Simulation summary

At the r2SCAN level, a neutral Al-on-Ag antisite (site 1 of 3) in LaAg6Al6 (space group C2/m) (26-atom cell) shows a density of states within about 0.4 eV of the Fermi level of 0.310 states/eV per atom.
According to r2SCAN, a (101)-oriented surface of tetragonal Sr₃Co₂O₄Cl₂ (space group I4/mmm, no. 139) (7.6 Å thick layer) (remark: doubtful) has a work function of 3.73 eV.
According to PBEsol, monoclinic In₇P₆As (space group Cm, no. 8) has an energy of formation of -0.21 eV per atom.
At the r2SCAN level, the neutral Co vacancy in cubic RuCoAl (space group F4̄3m, no. 216) (24-atom simulation cell) shows a mean outward shift of the defect site's first shell of neighbours of -0.051 Å and a largest shift of a host atom of 0.051 Å.
According to r2SCAN, a neutral Si-on-Pd antisite in Hf3PdNiSi3 (space group Amm2) (48-atom cell) has a mean outward shift of the defect site's first shell of neighbours of -0.010 Å and a largest shift of a host atom of 0.171 Å.
According to rMGGAC, Hf on the Nb site in cubic NbVF₆ (space group Fm3̄m, no. 225) (1-in-4 replacement) (remark: not the ground state) has a density of states within about 0.4 eV of the Fermi level of 0.236 states/eV per atom, a spin polarisation near the Fermi level of 8.73 %, a net spin moment of the cell of 9 μB and a largest spin moment on one atom of 2.668 μB.
According to r2SCAN, a (100)-oriented surface of tetragonal LuFe₂Si₂ (space group I4/mmm, no. 139) (3.9 Å thick layer) has a net moment of 0.96 μB per atom.
According to PET-OMat-S (machine-learned potential), neutral antisite Ge on the Ti sublattice in tetragonal HfTiGe (space group P4/nmm, no. 129) (vs. pure elements, 24 atoms/cell) has a defect formation energy of 0.33 eV.
According to LDA, the (010) surface of Li2TeS3 (space group P21/c) (5.7 Å film) has an electron affinity of 3.65 eV.
At the HSE06 level, a (112̄0)-oriented surface of trigonal VMo₃Ga₂C₂ (space group P3m1, no. 156) (6.0 Å thick layer) shows a calculated band gap of 0.00 eV.
According to rVV10, Se on the S site (site 2 of 4) in monoclinic NbW₃S₄Te₄ (space group Pm, no. 6) (1-in-8 replacement) has a density of states within about 0.4 eV of the Fermi level of 0.427 states/eV per atom.
According to BEEF-vdW, I on the Se site (next to 3 Hf) in trigonal Hf₂ZrS₄Se₂ (space group P3m1, no. 156) (1-in-8 replacement) (remark: doubtful) has a net spin moment of the cell of 0.245 μB and a largest spin moment on one atom of 0.036 μB.